Simulation summary

compound, space group, system, method, remark, E_f [eV atom⁻¹]
Au₉InSn₂, "P2, No. 3", -, GGA-PBEsol, -, -0.07
W₄S₃Se₄Te, "Cm, No. 8", -, rev-vdW-DF2, -, -0.63
InSbSeTe₂, -, atomically thin sheet, DFT-LDA, -, -0.22
GaVC₂, "P6₃mc, No. 186", -, RPBE, doubtful: it includes the strain energy of another functional's geometry, 0.34
Mg2SmNd, Fm-3m, -, GGA-PBEsol, -, -0.05
GeZrO₄, "P4̄m2, No. 115", -, GGA-PBEsol, doubtful: it includes the strain energy of another functional's geometry, -2.39
IrCo₃Si₄, "R3, No. 146", -, GGA-PBEsol, -, -0.70
Ga6P3As2Sb, P1, -, PBEsol+D3, -, -0.30
Sc₃Ga₂AlN₆, "Cm, No. 8", -, SevenNet-l3i5+D3(BJ) (machine-learned potential), -, -1.30
In2Al2P3As, Pm, -, PET-OMat-S (machine-learned potential), -, -0.37
PtPdGe₂, "Pmc2₁, No. 26", -, rSCAN, -, -0.45
HfZrTa₂W₂, "Pmma, No. 51", -, r²SCAN, doubtful: it includes the strain energy of another functional's geometry, -0.05
AgInCl₄, "C2/m, No. 12", -, PBE+D3(BJ), -, -0.96
Zr₃GeO₈, "P2/m, No. 10", -, rev-vdW-DF2, doubtful: it includes the strain energy of another functional's geometry, -3.13
VWGeSi₃, "Amm2, No. 38", -, GGA-PBEsol, -, -0.39
Ti₂GeO₃, "P6̄m2, No. 187", -, GGA-PBE, doubtful: it includes the strain energy of another functional's geometry, -1.99